formula & case & theory & remark & conversion energy ΔE$_{conv}$ [eV] \\
\hline
clean α-Al$_{2}$O$_{3}$(0001) surface & reaction Al* + BBr3(g) → [1 B in Al's place]* + AlBr3(g) at a top Al atom (originally bonded to 3 O), 1.37 nm^2 surface supercell & ωB97M-V//r2SCAN+rVV10 & not checked against measurements & -2.03 \\
bare bixbyite In2O3(111) & reaction In* + Al(C2H5)3(g) → [1 Al in In's place]* + In(C2H5)3(g) at a top In atom (originally bonded to 5 O), 1.78 nm² cell & rev-vdW-DF2//r2SCAN+rVV10 & not checked against measurements & -1.78 \\